First-principles data

crystal & symmetry & system & method & remark & result \\
\hline
Ge & - & O migration by the interstitial mechanism, diamond-cubic, charge 0 & CCSD(T) embedded in RPA+ & At the highest saddle the closed shell isn't the lowest electronic state; HSE06's gap at that k-point is only 0.46 eV in one structure, and the RPA is unsure at small gaps; The program warned of gap_may_close; The program warned of embedding_orbital_count_uncertain and gap_may_close & E_mig for diffusion in three dimensions 2.11 eV \\
β-Si3N4 & - & migration of the sulfur interstitial, q=0 & RPA+ on r2SCAN's orbitals & this method missed its lab check & barrier height for migration in the [0 0 1] direction 0.69 eV \\
rutile GeO2 & - & migration of the copper interstitial, q=+1 & CCSD(T) embedded in RPA+ & this method missed its lab check & barrier height for migration in the [0 0 1] direction 0.09 eV \\
SiC & - & N migration by the interstitial mechanism, 3C, charge 0, unpaired electrons: 1 & hybrid DFT (HSE06) & this method missed its lab check & E_mig for diffusion in three dimensions 2.08 eV \\
buergerite (NaFe3Al6Si6O21(BO3)3F) & - & migration of the fluorine interstitial, ion charge: -1, path: the easiest & r2SCAN+U on a learned potential's paths & - & E_mig 1.79 eV \\
ordered ferroelectric HfZrO4 & - & migration of the zinc interstitial, q=+2 & CCSD(T) embedded in RPA+ & this method missed its lab check & barrier height for migration in the [1 0 0] direction 1.68 eV \\
YRuB2 & Pnma & B migration by the vacancy mechanism, path: the easiest & r2SCAN on a learned potential's paths & - & E_mig 1.07 eV \\
GaP & - & migration of the zinc interstitial, q=+2 & RPA+ on r2SCAN's orbitals & - & E_mig for diffusion in three dimensions 0.63 eV \\
θ-Al2O3 & - & migration of the lanthanum interstitial, q=+3 & DFT (r2SCAN) & - & ΔEm ([0 1 0] direction) 1.62 eV; upper bound on the migration barrier in the (2 0 -1) plane 2.71 eV; upper bound to the energy barrier for migration in three dimensions 3.34 eV \\
zinc blende BN & - & migration of the chlorine interstitial, q=+1 & hybrid DFT (HSE06) & - & barrier to long-range migration in three dimensions 2.86 eV \\
rock salt SrO & - & strontium vacancy (V_Sr) diffusion, q=-2 & RPA+ on r2SCAN's orbitals & not checked against measurements & Em (shortest jump, 3.65 Å) 1.94 eV \\
bulk 2H-WS2 & - & migration of the Cl_S–V_S pair, q=+1 & RPA+ on r2SCAN's orbitals & At the highest saddle the closed shell isn't the lowest electronic state; r2SCAN's gap at that k-point is only 0.38 eV in one structure, and the RPA is unsure at small gaps; this method missed its lab check & migration energy (at least along the [1 0 0] direction) 3.16 eV \\